Simulation summary

Formula & Space group & System & Theory & Remark & Result \\
\hline
BaAl₂Se₄ & Cccm & - & TASK & - & orientationally averaged effective hole mass (harmonic average) 0.851 m_0 \\
CuAgZnSiTe₄ & C2 & - & PBEsol & - & atomic volume 27.5 Å^3/atom \\
V₂Ir₃Zn & P4/mmm & (1 0 1) surface, 10.7 Å thin film & optB88-vdW & - & near-Fermi-level density of states (DOS, window half-width ≈ 0.2 eV) 0.843 states/eV per atom \\
ZrTiSiGe & Pm & (0 1 0) surface, 16.6 Å thin film & PBEsol & - & workfunction 3.77 eV \\
LaTa₄O₁₂ & Im3̄m & neutral V(O), vs. pure elements, 34 atoms/cell & r2SCAN & - & defect formation energy 0.31 eV \\
Rb₂MnHgCl₆ & R3̄ & (101̄0) surface, 8.4 Å thin film & HSE06 & not the ground state & electron affinity (EA) 3.17 eV \\
MgHgTe2 & I-42d & - & r2SCAN+D3(BJ) & - & orientationally averaged effective hole mass (harmonic average) 0.271 m_0 \\
CuBS₂ & I4̄2d & O(S), 1 out of 16 & r2SCAN+D4 & doubtful: it includes the strain energy of another functional's geometry & energy of substitution -1.49 eV \\